DFT results

DFT-r2SCAN gives cubic AuFe₄Zr in F4̄3m an E_form of -0.2 eV per atom.
DFT-PBEsol predicts that Mg2Zn3O5 in I-4m2 has an E_form of -2.0 eV per atom.
DFT-PBEsol predicts that V4Ni in C2/m has an E_form of -0.1 eV per atom.
DFT-r2SCAN predicts that V2Ga in I4/mmm has an E_form of -0.2 eV per atom.
DFT-PBEsol predicts that tetragonal HfBaLi₂O₄ in I4̄2m has an E_form of -2.7 eV per atom.
PET-MAD-S 1.6 (machine-learned potential) predicts that monoclinic WNb₃Ta₂ in Cm has an E_form of 0.0 eV per atom.
DFT-r2SCAN predicts that tetragonal Rb₂SeCl₄I₂ in I4/mmm has an E_form of -1.2 eV per atom.
WC predicts that cubic SnAgLaSr in F4̄3m has an E_form of -0.5 eV per atom.
DFT-PBEsol gives tetragonal Os₂Mg₂P in P4/mbm an E_form of -0.2 eV per atom.
WC gives SrZrO2Te in P4mm an E_form of -2.6 eV per atom.
DFT-PBEsol predicts that monoclinic Sn₆SeTe₅ in C2/m has an E_form of -0.3 eV per atom.
DFT (LDA) predicts that orthorhombic AlGe in Cmc2₁ has an E_form of 0.1 eV per atom.
r2SCAN+rVV10 predicts that orthorhombic CdTi₂N in Cmcm has an E_form of -1.1 eV per atom.
MACE-MPA-0 (machine-learned potential) gives rhombohedral PbLi₂GeCl₆ in R3 an E_form of -1.4 eV per atom.
DFT (LDA) predicts that tetragonal Ga₂MnO₄ in I4̄ has an E_form of -1.8 eV per atom.
DFT (LDA) predicts that tetragonal In₂Pb₃O₅Se in P4/mmm has an E_form of -1.3 eV per atom.
DFT-PBEsol gives rhombohedral Cr₄Te₅Se₃ in R3 an E_form of -0.2 eV per atom.
PET-OMAD-S (machine-learned potential) predicts that monoclinic AlMg₂GeP in P2₁/m has an E_form of -0.3 eV per atom.
rev-vdW-DF2 predicts that monoclinic ZnCa₃BaTe₅ in Cm (remark: doubtful: it includes the strain energy of another functional's geometry) has an E_form of -1.3 eV per atom.
r2SCAN+SOC predicts that wurtzite-kesterite SnZnAg₂S₄ has an E_form of -0.5 eV per atom.
PET-MAD-S 1.6 (machine-learned potential) predicts that rhombohedral PbCaF₆ in R3̄ has an E_form of -2.9 eV per atom.
DFT-HSE06 predicts that rhombohedral Zn₂IrSr in R3m has an E_form of -0.3 eV per atom.
PET-OMat-S (machine-learned potential) predicts that tetragonal ZnCuMg₆ in I4/mmm has an E_form of 0.0 eV per atom.
DFT-HSE06 gives monoclinic Pd₂K₄SO₅ in Cm an E_form of -0.7 eV per atom.
DFT (LDA) gives orthorhombic CoMo₂B₂ in Immm (remark: doubtful: it includes the strain energy of another functional's geometry) an E_form of -0.6 eV per atom.
revTPSS gives cubic AgCu₄Sr in F4̄3m an E_form of 0.0 eV per atom.
PET-OMAD-S (machine-learned potential) gives L12 Al₃Ta an E_form of -0.1 eV per atom. In the lab, Al3Ta (I4/mmm) shows a formation enthalpy of -26.1 kcal/mol, or -0.283 eV/atom (298 K).
SevenNet-l3i5 (machine-learned potential) predicts that BeZnSe2 in R-3m has an E_form of -0.3 eV per atom.
MS1 gives orthorhombic MoTaSi₂ in Pmm2 an E_form of -0.1 eV per atom.
DFT-HSE06 gives tetragonal Ga₃Y₄Al in P4/mmm (remark: doubtful: it includes the strain energy of another functional's geometry) an E_form of -0.6 eV per atom.
DFT-r2SCAN gives tetragonal ZnMgGeS₄ in I4̄ an E_form of -0.9 eV per atom.
DFT-PBEsol gives triclinic AlTlCu₂OSe₃ in P1 an E_form of -0.5 eV per atom.